IrTeF (space group P3m1) by PET-MAD-S 1.6+D3(BJ) (machine-learned potential) -> elastic modulus C44 22.14 GPa, ν (Hill average) 0.319
AuCu3-type UIr3 by DFT-LDA -> elastic modulus C44 149.0 GPa, ν (Hill average) 0.306, aggregate compressional wave velocity VP 4.830 km/s, transverse elastic wave velocity in the polycrystal 2.554 km/s, θD^el 338.9 K [measured: Debye temperature = 293 K (AuCu3 type, polycrystal, calorimetric, low-temperature specific heat)]
Zr2Cu2GeSiSb2 (space group P-4m2) by PET-OMat-S (machine-learned potential) -> elastic modulus C44 40.11 GPa, ν (Hill average) 0.326, aggregate compressional wave velocity VP 4.643 km/s, transverse elastic wave velocity in the polycrystal 2.359 km/s, θD^el 297.0 K
Rb2CdGeO4 (space group I-4) by MACE-MPA-0 (machine-learned potential) -> elastic modulus C44 20.57 GPa, ν (Hill average) 0.356, aggregate compressional wave velocity VP 3.784 km/s, transverse elastic wave velocity in the polycrystal 1.790 km/s, θD^el 225.1 K
MnIr4Al5 (space group P4/mmm) by SevenNet-0 (machine-learned potential) -> elastic modulus C44 41.00 GPa, ν (Hill average) 0.408, aggregate compressional wave velocity VP 4.047 km/s, transverse elastic wave velocity in the polycrystal 1.599 km/s, θD^el 225.8 K
TaRu5Al4 (space group P4/mmm) by PET-OMAD-S (machine-learned potential) -> elastic modulus C44 112.7 GPa, ν (Hill average) 0.276, aggregate compressional wave velocity VP 6.141 km/s, transverse elastic wave velocity in the polycrystal 3.416 km/s, θD^el 473.7 K
W2NbAl5 (space group I4/mmm) by PET-OMAD-S (machine-learned potential) -> elastic modulus C44 83.28 GPa, ν (Hill average) 0.329
Rb2IrBr5 (space group P4/mmm) by MACE-MPA-0 (machine-learned potential) -> elastic modulus C44 2.57 GPa, ν (Hill average) 0.266, aggregate compressional wave velocity VP 1.898 km/s, transverse elastic wave velocity in the polycrystal 1.073 km/s, θD^el 106.5 K